Computed values

TiV5Sb2 (P-4m2), neutral Ti-on-V antisite (site 1 of 2), 32-atom cell, from the pure elements by BLYP (remark: doubtful: it includes the strain energy of another functional's geometry) → E_f 0.05 eV
Ba₃Ru₂O₇ (I4/mmm), neutral Ru-site vacancy (VRu), 24-atom cell, chemical potentials of the pure elements by DFT (PBEsol) (remark: doubtful) → E_f 2.70 eV
Pd12Ag3Cu (P4/mmm), neutral Ag vacancy (site 2 of 2), 32-atom cell, from the pure elements by MACE-MPA-0 (machine-learned potential) → E_f 1.38 eV
Ca3ZnAl3Ge2 (P-62m), neutral Zn-on-Ge antisite, 27-atom cell, from the pure elements by DFT (PBEsol) → E_f 1.05 eV
In₃Al₅P₈ (R3m), neutral P-site vacancy (VP) (site 6 of 8), 48-atom cell, chemical potentials of the pure elements by DFT (PBEsol) → E_f 4.09 eV
RhPt₂Cu₈ (C2/m), neutral Cu-site vacancy (VCu) (site 1 of 4), 33-atom cell, chemical potentials of the pure elements by HSE06 hybrid DFT (remark: doubtful: it includes the strain energy of another functional's geometry) → E_f 1.30 eV
Hf₂ZnC (R-3m), neutral Zn-site vacancy (VZn), 28-atom cell, chemical potentials of the pure elements by r²SCAN-L (remark: doubtful: it includes the strain energy of another functional's geometry) → E_f 1.60 eV
Cd₃Zn₂S₂Te₃ (Cm), neutral interstitial H (Hᵢ), 30-atom cell, chemical potentials of the pure elements by WC (remark: doubtful: it includes the strain energy of another functional's geometry) → E_f 0.90 eV
W₂GeSi₃ (P2₁/m), neutral Ge-site vacancy (VGe), 24-atom cell, chemical potentials of the pure elements by PET-OMat-S (machine-learned potential) → E_f 1.54 eV
Nb12Al3Sn (Pmmm), neutral Nb vacancy (site 2 of 5), 32-atom cell, from the pure elements by r2SCAN meta-GGA → E_f 2.12 eV
Ag₂AuGaF₆ (C2/m), neutral F-site vacancy (VF) (2-fold site), 30-atom cell, chemical potentials of the pure elements by DFT (PBEsol) → E_f 3.62 eV
CsCo₃O₆ (C2/m), neutral Co-site vacancy (VCo) (site 2 of 2), 30-atom cell, chemical potentials of the pure elements by r2SCAN meta-GGA → E_f 5.27 eV
HfTaFe₄ (F-43m), neutral Ta-site vacancy (VTa), 24-atom cell, chemical potentials of the pure elements by optB86b-vdW (remark: doubtful: it includes the strain energy of another functional's geometry) → E_f 3.00 eV
MgRuAs (Pnma), neutral interstitial N (Nᵢ), 24-atom cell, chemical potentials of the pure elements by r²SCAN-L (remark: doubtful: it includes the strain energy of another functional's geometry) → E_f 1.08 eV
InGa₃NAs₃ (Pm), neutral In-site vacancy (VIn), 32-atom cell, chemical potentials of the pure elements by DFT (PBEsol) → E_f 2.11 eV
Sr₂Au₄Ge₃As (P-4m2), neutral Au-site vacancy (VAu) (site 1 of 3), 30-atom cell, chemical potentials of the pure elements by SevenNet-l3i5 (machine-learned potential) → E_f 0.84 eV